polar o-HfO2 with 6.25% of the cations replaced by Si, -2% biaxially strained (111) film, disorder represented by a single Hf30Si2O64 SQS, concerted polarization flip, polar and spacer layers exchanging roles; DFT (PBEsol) (remark: not checked against measurements; another path to the same state is lower); switching barrier: 28.7 meV per formula unit
(Ca, Hf)-codoped w-Al0.75Sc0.25N with Ca on 2.08% and Hf on 2.08% of cation sites, unstressed, one Al34Sc12HfCaN48 SQS, uniform polarity inversion across the flat-layer hexagonal state; DFT (PBEsol) (remark: not checked against measurements); switching barrier: 82.7 meV per formula unit; energy of the reversed state relative to the start, with the dopants left in place: 8.9 meV per formula unit; spontaneous polarization (half the charge switched along c): 113.0 μC/cm²
polar o-Hf0.5Zr0.5O2 with 3.12% of the cations replaced by Te, zero stress, single Zr16Hf15TeO64 SQS cell, homogeneous polarization switching with polar and spacer layers interchanged; DFT (PBEsol) (remark: not checked against measurements; another path to the same state is lower); switching barrier: 96.1 meV per formula unit
polar orthorhombic (Pca21) Hf0.5Zr0.5O2 with Ge on 6.25% of the cation sites and uncompensated vacancies on 3.12% of the O sites, stress-free, one quasi-random Hf15Zr15Ge2O62 cell, uniform polarization reversal with oxygen crossing the cation planes, through Pbcm; r2SCAN meta-GGA (remark: not checked against measurements); switching barrier: 152.9 meV per formula unit; energy of the reversed state relative to the start, with the dopants left in place: 1.1 meV per formula unit; spontaneous polarization (half the charge switched along c): 73.6 μC/cm²
polar o-Hf0.5Zr0.5O2 with 6.25% of the cations replaced by Sb and 1.56% of the O sites left vacant as compensation, fully relaxed, one Hf15Zr15Sb2O63 SQS, lowest unconstrained polarization switching pathway found for 32 f.u.; DFT-LDA (remark: not checked against measurements); switching barrier: 44.2 meV per formula unit
polar o-ZrO2 with 12.5% of the cations replaced by Ce, stress-free, single Zr28Ce4O64 special quasirandom structure, collective polarization reversal through the Pbcm intermediate with oxygen crossing the cation planes; HSE06 on r2SCAN+rVV10 geometries (remark: not checked against measurements); switching barrier: 162.0 meV per formula unit
w-AlN:In with In at 16.7% of cation sites, located in every other (0001) cation plane, Al40In8N48 cell at zero stress, most favorable ferroelectric switching path found without constraints in 48 formula units; DFT (PBEsol) (remark: not checked against measurements); switching barrier: 93.4 meV per formula unit
polar orthorhombic ZrO2 (space group Pca2_1) with 6.25% of the cations replaced by Y and 6.25% by Nb, stress-free, single Zr28Y2Nb2O64 special quasirandom structure, collective polarization reversal through the Pbcm intermediate with oxygen crossing the cation planes; HSE06 on r2SCAN+rVV10 geometries (remark: not checked against measurements); switching barrier: 155.2 meV per formula unit
indium-doped wurtzite AlN (25% of cation sites), fully relaxed, one Al36In12N48 SQS, lowest unconstrained polarization switching pathway found for 48 f.u.; DFT (PBEsol) (remark: not checked against measurements); switching barrier: 93.7 meV per formula unit
polar o-ZrO2 with 6.25% of the cations replaced by Al and 1.56% of the O sites left vacant as compensation, (001) film, -2% biaxial strain, Zr30Al2O63 SQS cell, homogeneous polarization switching via Pbcm with O crossing the cation planes; HSE06 on r2SCAN+rVV10 geometries (remark: not checked against measurements); switching barrier: 143.5 meV per formula unit
indium-doped wurtzite AlN (8.33% of cation sites), (0001) film, 0% biaxial strain, Al44In4N48 SQS cell, homogeneous polarization switching via the h-BN-like structure; r2SCAN+rVV10 (remark: not checked against measurements); switching barrier: 473.1 meV per formula unit; energy of the reversed state relative to the start, with the dopants left in place: 0.1 meV per formula unit; spontaneous polarization (half the charge switched along c): 132.5 μC/cm²
polar o-HfO2 with 3.12% of the cations replaced by Ca and 1.56% of the O sites left vacant as compensation, -3% biaxially strained (111) film, disorder represented by a single Hf31CaO63 SQS, concerted polarization flip, polar and spacer layers exchanging roles; r2SCAN meta-GGA (remark: not checked against measurements); switching barrier: 41.1 meV per formula unit; energy of the reversed state relative to the start, with the dopants left in place: 31.7 meV per formula unit; spontaneous polarization (half the charge switched along c): 50.9 μC/cm²
lanthanum-doped wurtzite Ga0.75Sc0.25N (16.7% of cation sites), unstressed, one Ga28Sc12La8N48 SQS, uniform polarity inversion across the flat-layer hexagonal state; r2SCAN+rVV10 (remark: not checked against measurements); switching barrier: 216.5 meV per formula unit; energy of the reversed state relative to the start, with the dopants left in place: -9.0 meV per formula unit; spontaneous polarization (half the charge switched along c): 104.9 μC/cm²
wurtzite AlN with La on 8.33% of the cation sites, (0001) film at -2% biaxial strain, one quasi-random Al44La4N48 cell, lowest unconstrained path found for polarization reversal in 48 formula units; HSE06 on r2SCAN+rVV10 geometries (remark: not checked against measurements); switching barrier: 52.6 meV per formula unit
polar o-Hf0.5Zr0.5O2 with 3.12% of the cations replaced by Ca and 1.56% of the O sites left vacant as compensation, (001) layer, +2% biaxial strain, one quasi-random Zr16Hf15CaO63 structure, lowest polarization-inversion path found with no constraint on the path, 32 formula units; DFT-LDA (remark: not checked against measurements; the path passes a structure below both polar states; its saddle is one of uniform reversal); switching barrier: 22.1 meV per formula unit
polar o-Hf0.5Zr0.5O2 with 6.25% of the cations replaced by La and 1.56% of the O sites left vacant as compensation, (001) film, -1% biaxial strain, Hf15Zr15La2O63 SQS cell, homogeneous polarization switching via Pbcm with O crossing the cation planes; DFT (PBEsol) (remark: not checked against measurements); switching barrier: 137.3 meV per formula unit; energy of the reversed state relative to the start, with the dopants left in place: 4.4 meV per formula unit; spontaneous polarization (half the charge switched along c): 65.3 μC/cm²
wurtzite AlN, (0001) film at -1% biaxial strain, uniform polarization reversal through the layered hexagonal structure; RPA@r2SCAN on r2SCAN+rVV10 geometries (remark: not checked against measurements); switching barrier: 517.4 meV per formula unit
Hf0.5Zr0.5O2 in the polar orthorhombic Pca2_1 phase, fully relaxed, one Hf16Zr16O64 SQS, lowest unconstrained polarization switching pathway found for 32 f.u.; DFT (PBEsol) (remark: not checked against measurements); switching barrier: 56.3 meV per formula unit
Mo-substituted orthorhombic Pca2_1 ZrO2 (Mo on 12.5% of cation sites) compensated by vacancies on 6.25% of cation sites, stress-free, single Zr26Mo4O64 special quasirandom structure, collective polarization reversal through the Pbcm intermediate with oxygen crossing the cation planes; r2SCAN+rVV10 (remark: not checked against measurements); switching barrier: 137.2 meV per formula unit; energy of the reversed state relative to the start, with the dopants left in place: -5.7 meV per formula unit; spontaneous polarization (half the charge switched along c): 82.7 μC/cm²
HfO2 in the polar orthorhombic Pca2_1 phase, film orientation (001), biaxial strain +1%, switching mode uniform, path with polar and spacer layers exchanged; r2SCAN meta-GGA (remark: not checked against measurements); switching barrier: 85.0 meV per formula unit; spontaneous polarization (half the charge switched along c): 48.4 μC/cm²
boron-doped wurtzite AlN (8.33% of cation sites), (0001) layer, -1% biaxial strain, one quasi-random Al44B4N48 structure, lowest polarization-inversion path found with no constraint on the path, 48 formula units; r2SCAN meta-GGA (remark: not checked against measurements); switching barrier: 85.2 meV per formula unit
wurtzite ZnO, (0001) film at -1% biaxial strain, uniform polarization reversal through the layered hexagonal structure; DFT-LDA (remark: not checked against measurements); switching barrier: 331.6 meV per formula unit
lanthanum-doped wurtzite Al0.67Sc0.33N (16.7% of cation sites), (0001) layer, 0% biaxial strain, one quasi-random Al24Sc16La8N48 structure, lowest polarization-inversion path found with no constraint on the path, 48 formula units; DFT-LDA (remark: not checked against measurements); switching barrier: 34.6 meV per formula unit
(Zn, Hf)-codoped w-GaN with Zn on 12.5% and Hf on 12.5% of cation sites, unstressed, one Ga36Zn6Hf6N48 SQS, uniform polarity inversion across the flat-layer hexagonal state; r2SCAN+rVV10 (remark: not checked against measurements); switching barrier: 313.2 meV per formula unit; energy of the reversed state relative to the start, with the dopants left in place: -3.5 meV per formula unit; spontaneous polarization (half the charge switched along c): 124.9 μC/cm²
polar o-HfO2 with 3.12% of the cations replaced by Ba and 1.56% of the O sites left vacant as compensation, (111) layer, +3% biaxial strain, one quasi-random Hf31BaO63 structure, lowest polarization-inversion path found with no constraint on the path, 32 formula units; HSE06 on r2SCAN+rVV10 geometries (remark: not checked against measurements; the path passes a structure below both polar states); switching barrier: 16.9 meV per formula unit
polar orthorhombic (space group No. 29) Hf0.5Zr0.5O2 co-substituted with Al (6.25% of cation sites) and Sc (6.25% of cation sites) plus compensating O-site vacancies (3.12% of O sites), stress-free, single Hf14Zr14Al2Sc2O62 special quasirandom structure, collective polarization reversal through the Pbcm intermediate with oxygen crossing the cation planes; DFT-LDA (remark: not checked against measurements; a more distorted form of the stress-free polar phase is lower); switching barrier: 127.0 meV per formula unit; energy of the reversed state relative to the start, with the dopants left in place: 11.0 meV per formula unit; spontaneous polarization (half the charge switched along c): 73.8 μC/cm²
beryllium-doped wurtzite Zn0.67Mg0.33O (8.33% of cation sites), fully relaxed, one Zn28Mg16Be4O48 SQS, lowest unconstrained polarization switching pathway found for 48 f.u.; r2SCAN meta-GGA (remark: not checked against measurements); switching barrier: 48.2 meV per formula unit
polar o-Hf0.5Zr0.5O2 with 3.12% of the cations replaced by Pb and 1.56% of the O sites left vacant as compensation, zero stress, single Zr16Hf15PbO63 SQS, homogeneous polarization switching via the tetragonal phase; r2SCAN+rVV10 (remark: not checked against measurements); switching barrier: 62.9 meV per formula unit; energy of the reversed state relative to the start, with the dopants left in place: 42.8 meV per formula unit; spontaneous polarization (half the charge switched along c): 48.4 μC/cm²
polar o-ZrO2 with 18.8% of the cations replaced by Ce, fully relaxed, one Zr26Ce6O64 SQS, lowest unconstrained polarization switching pathway found for 32 f.u.; HSE06 on r2SCAN+rVV10 geometries (remark: not checked against measurements); switching barrier: 9.2 meV per formula unit
indium-doped wurtzite Ga0.75Sc0.25N (8.33% of cation sites), fully relaxed, one Ga32Sc12In4N48 SQS, lowest unconstrained polarization switching pathway found for 48 f.u.; r2SCAN meta-GGA (remark: not checked against measurements); switching barrier: 85.6 meV per formula unit
polar o-Hf0.5Zr0.5O2 with 6.25% of the cations replaced by Ga and 1.56% of the O sites left vacant as compensation, zero stress, single Hf15Zr15Ga2O63 SQS, homogeneous polarization switching via the tetragonal phase; DFT (PBEsol) (remark: not checked against measurements; the tetragonal structure is distorted); switching barrier: 43.1 meV per formula unit; energy of the reversed state relative to the start, with the dopants left in place: 32.4 meV per formula unit; spontaneous polarization (half the charge switched along c): 45.6 μC/cm²
wurtzite GaN with Be on 18.8% of the cation sites and compensating vacancies on 6.25% of the N sites, stress-free, one quasi-random Ga39Be9N45 cell, uniform polarization reversal through the layered hexagonal structure; r2SCAN meta-GGA (remark: not checked against measurements); switching barrier: 414.5 meV per formula unit; energy of the reversed state relative to the start, with the dopants left in place: 27.9 meV per formula unit; spontaneous polarization (half the charge switched along c): 124.9 μC/cm²